When the (101) surface of LiRh3Zn4 (space group I4/mmm) is calculated with r²SCAN, the vacuum work function is 3.99 eV.
We ran r²SCAN on the (110) half-Heusler NbCoSb surface and found that its vacuum work function is 4.30 eV.